DFT results

transition-state theory on optB88-vdW//r2SCAN+rVV10 run on β-Si₃N₄(0001) with 6.0 OH/nm² and 6.0 NH/nm², MoCl5 adsorbed on a full inhibitor layer of bis(dimethylamino)dimethylsilane (bound by SiMe2(NMe2)2 + H* → SiC4H12N* + C2H7N; 2.0 per nm²), at a gas pressure of 10 Pa, in a 1.50 nm² simulation cell (remark: not checked against measurements; the slab has a lower form; with estimated vibrations) finished: lg θeq for molecular adsorption at 400 °C, with no reactions considered = -7.7
transition-state theory on rev-vdW-DF2//r2SCAN+rVV10 run on HfO₂ (amorphous, bare surface), bis(ethylcyclopentadienyl)ruthenium adsorbed on a full inhibitor layer of (dimethylamino)trimethylsilane (bound by SiMe3(NMe2) → SiC3H9* + C2H6N*; 0.8 per nm²), in-plane cell area 1.19 nm² (remark: not checked against measurements; one patch of a glass that a learned potential made; with estimated vibrations) finished: Arrhenius activation energy of molecular desorption at 250 °C = 0.82 eV, lg(k_des/s⁻¹), molecular desorption, T = 150 °C = 8.5, lg(k_des/s⁻¹), molecular desorption, T = 250 °C = 10.4, lg(k_des/s⁻¹), molecular desorption, T = 350 °C = 11.6
transition-state theory on r2SCAN+rVV10 run on bare Ru(0001), reaction [C3H5O]* + Ru(tmm)(CO)3 → [C3H5O]Ru(tmm)(CO)2* + CO (Ru(tmm)(CO)3 = tricarbonyl(trimethylenemethane)ruthenium) at a full inhibitor layer of acetone (bound by acetone → C3H5O* + ½ H2; 4.4 per nm²), less one molecule per cell,, 1.57 nm² cell, gas at 10 Pa (remark: not checked against measurements; a lower path may exist; a product has no bond to the surface, and might desorb; from a constrained structure, not a true saddle; the product can fall back, so it assumes a further step that takes 1 s; the top may be a constrained point on the way into the layer; with estimated vibrations) finished: log10 of the net turnover frequency in s⁻¹ at 150 °C, neglecting competing reactions = -10.5, log10 of the net turnover frequency in s⁻¹ at 250 °C, neglecting competing reactions = -11.1, log10 of the net turnover frequency in s⁻¹ at 350 °C, neglecting competing reactions = -9.7
transition-state theory on r2SCAN+rVV10 run on clean W(110) surface, W(CO)6 adsorbed on a full inhibitor layer of butanethiol (bound by BuSH → C4H9S* + ½ H2; 6.1 per nm²), less one molecule per cell,, at a gas pressure of 10 Pa, in a 1.48 nm² simulation cell (remark: not checked against measurements; the reference layer relaxed to a lower form; with estimated vibrations) finished: lg θeq for molecular adsorption at 250 °C, with no reactions considered = -8.1
transition-state theory on optB88-vdW//r2SCAN+rVV10 run on rutile SnO₂(110) bearing 4.7 on-top (terminal) OH and 4.7 bridging OH per square nanometre, MoO2Cl2 adsorbed, in-plane cell area 1.29 nm² (remark: not checked against measurements; sensitive to the slab's thickness) finished: Arrhenius activation energy of molecular desorption at 250 °C = 0.77 eV, lg(k_des/s⁻¹), molecular desorption, T = 150 °C = 8.5, lg(k_des/s⁻¹), molecular desorption, T = 250 °C = 10.2, lg(k_des/s⁻¹), molecular desorption, T = 350 °C = 11.4, lg(k_des/s⁻¹), molecular desorption, T = 450 °C = 12.2
transition-state theory on HSE06-D3(BJ)//r2SCAN+rVV10 run on Si0.5Ge0.5(100), with OH on each dimer's Si and H on its Ge, on alternate sides of the row, tricarbonyl(trimethylenemethane)ruthenium adsorbed on a full inhibitor layer of (dimethylamino)trimethylsilane (bound by SiMe3(NMe2) + H* → SiC3H9* + C2H7N; 3.3 per nm²), less one molecule per cell,, 1.22 nm² cell, gas at 10 Pa (remark: not checked against measurements; one random arrangement of the alloy; with estimated vibrations) finished: lg θeq for molecular adsorption at 250 °C, with no reactions considered = -8.8
transition-state theory on rev-vdW-DF2//r2SCAN+rVV10 run on bare Cu(111), reaction [C4H10O3Si]H* + Ru(EtCp)2 → [C4H10O3Si]Ru(EtCp)* + EtCpH (Ru(EtCp)2 = bis(ethylcyclopentadienyl)ruthenium) at a full inhibitor layer of butyltrihydroxysilane (bound by Si(nBu)(OH)3 → SiC4H11O3* + ½ H2; 5.4 per nm²), less one molecule per cell,, 1.48 nm² cell, gas at 10 Pa (remark: not checked against measurements; from a constrained structure, not a true saddle; the final products' energy is unknown; the reference layer relaxed to a lower form; with estimated vibrations) finished: log10 of the net turnover frequency in s⁻¹ at 150 °C, neglecting competing reactions = -50.4, log10 of the net turnover frequency in s⁻¹ at 250 °C, neglecting competing reactions = -40.9, log10 of the net turnover frequency in s⁻¹ at 350 °C, neglecting competing reactions = -34.4
r2SCAN+rVV10 run on methylated a-SiO₂ (SiOCH model) with 2.8 Si-CH₃ and 1.4 OH per nm², reaction O-H* + AlHMe2 → O-AlMe2* + H2 (AlHMe2 = hydridodimethylaluminium) at a full inhibitor layer of (dimethylamino)trimethylsilane (bound by SiMe3(NMe2) + H* → SiC3H9* + C2H7N; 0.7 per nm²), in-plane cell area 1.45 nm² (remark: one patch of a glass that a learned potential made; the slab may have a lower form) finished: transition-state H–H separation at the reaction centre = 1.13 Å, Al–O distance between the reacting atoms in the transition state = 1.95 Å, O–H distance between the reacting atoms in the transition state = 1.18 Å, Al–H distance between the reacting atoms in the transition state = 1.72 Å
transition-state theory on rev-vdW-DF2//r2SCAN+rVV10 run on bare Ir(111), reaction MoF6 → MoF5* + F*, 1.02 nm² cell, gas at 10 Pa (remark: this method missed its lab check on sticking probabilities; a higher saddle may lie on the way; the adsorbed molecule has a nearly broken bond; the product can fall back, so it assumes a further step that takes 1 s; the product is barely a minimum; the saddle may be that of another motion) finished: log10 of the net turnover frequency in s⁻¹ at 150 °C, neglecting competing reactions = -11.6, log10 of the net turnover frequency in s⁻¹ at 250 °C, neglecting competing reactions = -11.8, log10 of the net turnover frequency in s⁻¹ at 350 °C, neglecting competing reactions = -11.9, log10 of the net turnover frequency in s⁻¹ at 450 °C, neglecting competing reactions = -12.0
optB88-vdW//r2SCAN+rVV10 run on bare TiN(100), reaction [C7H8N]* + Ru(EtCp)2 → EtCp* + [C7H8N]Ru(EtCp) (Ru(EtCp)2 = bis(ethylcyclopentadienyl)ruthenium) at a full inhibitor layer of p-toluidine (bound by toluidine → C7H8N* + ½ H2; 5.6 per nm²), less one molecule per cell,, 1.78 nm² cell (remark: not checked against measurements; a surface atom is drawn up, over an unknown barrier; an inhibitor lifts off the surface, over an unknown barrier; from a constrained structure, not a true saddle; its electronic state is in doubt) finished: energy of the transition state with respect to the separated reactants = 6.13 eV, activation energy from the adsorbed state = 7.08 eV
transition-state theory on optB88-vdW//r2SCAN+rVV10 run on wurtzite CoO(0001) with 5.7 bridging OH per nm² (a model of cobalt's native oxide), reaction O-H* + Ru(cymene)(chd) → O-Ru(chd)(cymene·H)* (Ru(cymene)(chd) = (1,3-cyclohexadiene)(p-cymene)ruthenium), 1.40 nm² cell, gas at 10 Pa (remark: r2SCAN+rVV10 missed its lab check on sticking probabilities; a lower path may exist; the product can fall back, so it assumes a further step that takes 1 s; this method nearly closes the oxide's gap; with estimated vibrations) finished: log10 of the net turnover frequency in s⁻¹ at 150 °C, neglecting competing reactions = -11.0, log10 of the net turnover frequency in s⁻¹ at 250 °C, neglecting competing reactions = -11.7, log10 of the net turnover frequency in s⁻¹ at 350 °C, neglecting competing reactions = -12.4, log10 of the net turnover frequency in s⁻¹ at 450 °C, neglecting competing reactions = -12.9
transition-state theory on rev-vdW-DF2//r2SCAN+rVV10 run on clean Co(0001) surface, reaction HfCp2Cl2 → Hf(C5H5)2Cl* + Cl* (HfCp2Cl2 = dichlorobis(cyclopentadienyl)hafnium), at a gas pressure of 10 Pa, in a 0.84 nm² simulation cell (remark: this method missed its lab check on sticking probabilities; a higher saddle may lie on the way; crowded by its periodic images; the adsorbed molecule has a nearly broken bond) finished: log10(k/s⁻¹) from the adsorbed state at 250 °C = 10.8